Computed values

At the HSE06 hybrid DFT level, Hf on Y's site in cubic Y2O3 (Ia-3) (charge 0, spin 1/2, on the Y site with 6 O at a mean 2.28 Å, about C1 symmetry, nucleus: Hf with 6 O at 2.06 to 2.14 Å, part of the defect, 3.5 Å from the atom with the most spin) shows a spin-up minus spin-down electron count in the atom's Voronoi cell of 0.005 electrons and a d-projected spin magnetization within the atom's PAW sphere of 0.004 electrons.

According to HSE06 hybrid DFT, a C$_{O}$-N$_{O}$ pair in monoclinic ZrO$_2$ (P2$_1$/c, No. 14) (charge 0, spin 1/2, on the O site with 4 Zr at a mean 2.21 Å and the O site with 3 Zr at a mean 2.09 Å, about C1 symmetry, nucleus: Zr with 5 O at 2.05 to 2.20 Å, 1 N at 2.11 Å and 1 C at 2.17 Å, 2.11 Å from the atom with the most spin) (remark: this charge is never the stable one) has a spin-up minus spin-down electron count in the atom's Voronoi cell of -0.001 electrons, a site-projected net spin of s character (PAW sphere) of -0.001 electrons, a d-projected spin magnetization within the atom's PAW sphere of -0.002 electrons and a N$_f$↑ − N$_f$↓ in the atom's PAW sphere of 0.001 electrons.